Calculated properties

CrSi2-type TaGe2(0001)/hexagonal CuI(0001)A junction / r²SCAN+rVV10 / minimum interfacial distance 2.39 angstrom / interface dipole potential step ΔV -0.330 eV
body-centered cubic Mo(110)/cubic AlSb(110) junction / r²SCAN+rVV10 / minimum interfacial distance 2.58 angstrom / interface dipole potential step ΔV 0.628 eV
hexagonal Ti(10-11)/orthorhombic InS(101) junction / r²SCAN+rVV10 / minimum interfacial distance 2.29 angstrom / interface dipole potential step ΔV -0.698 eV
cubic VN(100)/rhombohedral RbErS2(0001) junction / r²SCAN+rVV10 / minimum interfacial distance 3.08 angstrom / interface dipole potential step ΔV 2.03 eV
orthorhombic CaSnO3(010)/cubic Cu3TaS4(100) junction, coincidence cell 2 / r²SCAN+rVV10 / minimum interfacial distance 1.83 angstrom
fcc Cu(111)/orthorhombic Al4CO4(110) junction / r²SCAN+rVV10 / minimum interfacial distance 1.92 angstrom / interface dipole potential step ΔV -0.0106 eV
rhombohedral Ga2O3(01-12)/trigonal SiO2(10-10) junction / r²SCAN+rVV10 / minimum interfacial distance 1.64 angstrom
Pm-3m TbMg(100) on P4/nmm WO3(001) / r²SCAN+rVV10 / minimum interfacial distance 2.04 angstrom / interface dipole potential step ΔV -2.99 eV
tetragonal Pd4Se(001)/α-Bi2Ti4O11(100) junction / r²SCAN+rVV10 / minimum interfacial distance 2.10 angstrom / interface dipole potential step ΔV 0.570 eV
rhombohedral Ca2AsI(0001)/cubic Si(111) junction / r²SCAN+rVV10 / minimum interfacial distance 2.58 angstrom
tetragonal NbTe4(110)/monoclinic Nb2O5(001) junction / r²SCAN+rVV10 / minimum interfacial distance 2.95 angstrom / interface dipole potential step ΔV -1.18 eV
α-W(111)/cubic Si(111) junction, coincidence cell 2 / r²SCAN+rVV10 / minimum interfacial distance 2.39 angstrom / interface dipole potential step ΔV -0.158 eV